First-principles data

compound	case	theory	remark	¹¹⁵In nuclear quadrupole coupling constant (C_Q) [MHz]
amorphous InGaZnO4 (a-InGaZnO4)	In atom (bonded to 5 O; 3.93 Å from the defect) at interstitial H (charge +1; as a hydroxyl; nearest metals Ga at 2.5 Å, In at 2.6 Å, In at 2.8 Å, Zn at 2.8 Å and Ga at 2.8 Å)	LAK on r2SCAN geometries	such values missed their lab check, which had only other elements; a learned potential made the glass	438